First-principles data

Rb<sub>2</sub>TiCl<sub>4</sub>Br<sub>2</sub> (I4/mmm), +2.4% (001) biaxial strain, out-of-plane dimension fixed
functional: HSE
calculated band gap: 3.1 eV

Sr<sub>2</sub>NiCuAs<sub>2</sub> (P-6m2)
functional: HISS
calculated band gap: 0.0 eV

ZrV<sub>2</sub>S<sub>4</sub>Se<sub>2</sub> (P-3m1), -0.75% biaxial strain parallel to (0001)
functional: PBEsol+DMFT
calculated band gap: 0.0 eV

ordered AlAs<sub>0.2</sub>Sb<sub>0.8</sub> (R3m)
functional: DD-r²SCANH+SOC
calculated band gap: 1.1 eV

BeHg<sub>6</sub>Te<sub>7</sub> (R3m)
functional: HISS
calculated band gap: 0.5 eV

ordered Al<sub>0.5</sub>Ga<sub>0.5</sub>SbO<sub>4</sub> (P2), -1% biaxial strain parallel to (001)
functional: rev-vdW-DF2
calculated band gap: 1.9 eV

SrPdH4 (Immm), +1.5% shear strain between [001] and [100]
functional: evGW0@PBEsol
calculated band gap: 2.9 eV

RuIr<sub>3</sub> (Cmmm)
functional: BEEF-vdW
calculated band gap: 0.0 eV

Ca2ScO3Cl (P4/nmm), on the lattice of Sr2ScO3Cl
functional: M06
calculated band gap: 6.0 eV

Nb (Fddd), +1.5% biaxial strain in the (010) plane
functional: MGGAC
calculated band gap: 0.0 eV
experiment: unstrained Nb (phase not stated): band gap = 0 eV (a metal, no gap)

YInGe<sub>2</sub>O<sub>7</sub> (C2), -1% biaxial strain parallel to (001)
functional: HISS
calculated band gap: 5.9 eV

phenacite-type Ge<sub>3</sub>N<sub>4</sub>, -2% biaxial strain parallel to (10-10)
functional: r²SCAN
calculated band gap: 2.8 eV